{"formula": "gas-phase protolysis MoO2Br2 + CH3CH(CH3)OH → MoO2(CH3CH(CH3)O)Br + HBr", "xc": "ωB97X-D3(BJ)", "activation entropy ΔS‡ at 298 K and 1 bar for the singlet pathway from isolated reactants [J/(mol K)]": -178.2, "zero-point energy correction to the activation enthalpy from separated reactants (singlet pathway) [kJ/mol]": -11.7}
{"formula": "the gas-phase reaction WF6 + Si(OCH3)(OSiH3)3 → W(OSi(OSiH3)3)F5 + CH3F", "case": "second reactant: a molecular model of a methoxy group; surface modeled: silica", "xc": "ωB97X-D3(BJ)", "activation entropy ΔS‡ at 298 K and 1 bar for the singlet pathway from isolated reactants [J/(mol K)]": -200.0, "zero-point energy correction to the activation enthalpy from separated reactants (singlet pathway) [kJ/mol]": 0.9}